Compound  System  Theory  Remark  Result
an O vacancy with added H near the interface of amorphous HfO2 on amorphous InGaZn4O7  1.8 Å into the amorphous HfO2 from interface 1  TASK  one site in one model; a metastable level in HSE06; includes a wider rearrangement of the stack; the same calculation in HSE06 missed its lab check  E(+2/+1) − E_V, with E_V of amorphous InGaZn₄O₇ 0.51 eV
beta-N₄Si₃  silicon-on-nitrogen antisite defect (Si_{N}), charge +2, spin 1/2, on the N site with 3 Si at a mean 1.73 Å, about C1 symmetry, nucleus: N with 3 Si at 1.68 to 1.75 Å, 3.03 Å from the atom with the most spin  HSE06  -  local p-channel spin population (PAW-sphere projection) 0.067 electrons
wurtzite Al0.75Sc0.25N with Si on 8.33% of the cation sites and C on 8.33% of the anion sites  stress-free, one quasi-random Al32Sc12Si4C4N44 cell, single domain  HSE06  the same calculation in r2SCAN+rVV10 missed its lab check  d33 16.1 pm/V; d31 -5.7 pm/V; d15 -2.1 pm/V; effective piezoelectric coefficient d33,f of a clamped film along c 10.11 pm/V
HF₂⁻ attack on a Si(OH)₃-OSi(OH)₃ cluster representing SiO₂ with Si–O bond rupture in aqueous medium  6 additional explicit water molecules, 1 M etchant, associative mechanism  ωB97M-V/SMD//B3LYP-D4  this method missed its lab check  Gibbs free energy of the reactant complex relative to the separated reactants at 25 °C 2.3 kJ mol⁻¹; ΔG‡(TS1) vs. separated reactants (Si–F formation, 25 °C) 45.0 kJ mol⁻¹; ΔG_IM relative to the sum of the isolated reactants (adduct intermediate, T = 25 °C) 19.7 kJ mol⁻¹; free-energy change from the separated reactants to the second transition state (Si–O bond scission accompanied by hydrogen transfer) at 25 °C 40.4 kJ mol⁻¹; Gibbs free energy of the product complex relative to the separated reactants at 25 °C 6.8 kJ mol⁻¹